Computed values

- BiI₂Br (space group Pnma): r2SCAN+D3 hole density-of-states effective mass 6.02 m0, splitting between the top two valence bands at the VBM 0.00 eV, smallest separation ΔE_min to the next band for near-edge hole states 0.00 eV, limited DOS effective mass of electrons 1.58 m0
- Ca₂InS₂Br₃ (space group C2/m): r2SCAN hole density-of-states effective mass 2.18 m0, splitting between the top two valence bands at the VBM 0.25 eV, smallest separation ΔE_min to the next band for near-edge hole states 0.21 eV, intralayer anisotropy factor of me* (largest/smallest) 34.7, lightest in-plane electron effective mass 0.21 m0
- CuHgSI (space group Pna21): r2SCAN hole density-of-states effective mass 1.863 m0, splitting between the top two valence bands at the VBM 0.07 eV
- Sr₃Sc₂O₅I₂ (space group Cmcm): r2SCAN hole density-of-states effective mass 5.44 m0, splitting between the top two valence bands at the VBM 0.00 eV, smallest separation ΔE_min to the next band for near-edge hole states 0.00 eV, energy separation between the VBM and the opposite-spin valence band edge 0.00 eV, average effective mass m* of the heavier charge carrier relative to that of the lighter one 1.39, heavier-carrier mean m* 1.23 m0
- InSn2I5 (space group I4/mcm): r2SCAN hole density-of-states effective mass 2.51 m0, splitting between the top two valence bands at the VBM 0.22 eV, smallest separation ΔE_min to the next band for near-edge hole states 0.06 eV, average effective mass m* of the heavier charge carrier relative to that of the lighter one 2.78, heavier-carrier mean m* 0.89 m0